Calculated properties

Q: What does rev-vdW-DF2 give for SiH2I2* → SiHI2* + H* on F-precovered, Si-terminated TaSi2(10-12) (15.7 F/nm²) (1.53 nm² cell) (remark: the layer has a lower arrangement that the search missed; the surface itself rearranges; the layer rearranges into a lower form than its reference; the search may have missed a lower arrangement of the layer; may include a further rebuilding of the surface)?
A: The TS Si···H distance (bond cleavage) is 1.82 Å, the TS imaginary mode frequency with a frozen slab (absolute value) is 193 cm⁻¹, the net Bader charge of the adsorbate at the transition state is -0.16 e and the ZPVE correction to the forward barrier height is -0.03 eV.

Task: estimate the rev-vdW-DF2 result for dissociation of adsorbed SiH4 into SiH3* and H* on Si-terminated CoSi2(111) bearing 6.3 CH2CHCH2 per nm² (1.12 nm² cell) (remark: the barrier may be too high, as the path starts above the reactants' lowest state; the surface itself rearranges; the layer rearranges into a higher form than its reference, and a lower one may exist; the search may have missed a lower arrangement of the layer; the barrier may be too low, as DFT didn't follow the whole path).
Answer: TS Si···H distance (bond cleavage) 2.32 Å, TS imaginary mode frequency with a frozen slab (absolute value) 313 cm⁻¹, net Bader charge of the adsorbate at the transition state -0.50 e and ZPVE correction to the forward barrier height -0.09 eV

Task: estimate the rev-vdW-DF2 result for Si3H8* + I* → SiH3SiH2SiH2* + HI* on Si-terminated NbSi2(10-12) with an I precoverage of 5.2 per nm² (1.53 nm² cell) (remark: the barrier may be too high, as the path starts above the reactants' lowest state; the surface itself rearranges).
Answer: TS Si···H distance (bond cleavage) 1.75 Å, forming H-I bond distance at the TS 2.01 Å, TS imaginary mode frequency with a frozen slab (absolute value) 576 cm⁻¹, net Bader charge of the adsorbate at the transition state -0.30 e and ZPVE correction to the forward barrier height -0.08 eV

Q: What does rev-vdW-DF2 give for SiH4* → SiH3* + H* over RuSi(110) in the CsCl structure type, Ru/Si-terminated, carrying 2.1 TMM/nm² (0.97 nm² cell, tmm: trimethylenemethane)?
A: The TS Si···H distance (bond cleavage) is 3.24 Å, the TS imaginary mode frequency with a frozen slab (absolute value) is 516 cm⁻¹, the net Bader charge of the adsorbate at the transition state is -0.09 e and the ZPVE correction to the forward barrier height is -0.07 eV.

Q: What does rev-vdW-DF2 give for the elementary step Si3H8* → SiH3SiHSiH3* + H* on the Co/Si-terminated CoSi(100) surface precovered by 3.2 Me-amd nm⁻² (1.56 nm² cell, Me-amd: N,N'-dimethylacetamidinate) (remark: the layer has a lower arrangement that the search missed; the barrier may be far too high, as the path may not begin at the reactant's lowest pose)?
A: The TS Si···H distance (bond cleavage) is 2.65 Å, the TS imaginary mode frequency with a frozen slab (absolute value) is 455 cm⁻¹, the net Bader charge of the adsorbate at the transition state is -0.41 e and the ZPVE correction to the forward barrier height is -0.04 eV.

Q: What does rev-vdW-DF2 give for SiH(CH3)3* → Si(CH3)3* + H* on Ir(111) already carrying 7.8 × 10¹⁴ Si adatoms/cm² (1.03 nm² cell)?
A: The TS Si···H distance (bond cleavage) is 1.67 Å, the TS imaginary mode frequency with a frozen slab (absolute value) is 170 cm⁻¹, the net Bader charge of the adsorbate at the transition state is -0.04 e and the ZPVE correction to the forward barrier height is -0.07 eV.

Task: estimate the rev-vdW-DF2 result for the reaction Si3H8* → SiH3SiHSiH3* + H* on Ni/Si-terminated NiSi(111) precovered with 8.6 CO per nm² (1.16 nm² cell) (remark: the barrier may be too high, as the path starts above the reactants' lowest state; the surface itself rearranges; the layer rearranges into a higher form than its reference, and a lower one may exist).
Answer: TS Si···H distance (bond cleavage) 1.72 Å, TS imaginary mode frequency with a frozen slab (absolute value) 136 cm⁻¹, net Bader charge of the adsorbate at the transition state -0.05 e and ZPVE correction to the forward barrier height -0.04 eV